Within HSE06, TiAlC2 (space group P-6m2) is found to have an enthalpy of formation of -0.03 eV/atom. VRhGa (space group I4mm) was studied in r2SCAN, where its enthalpy of formation equals -0.47 eV/atom.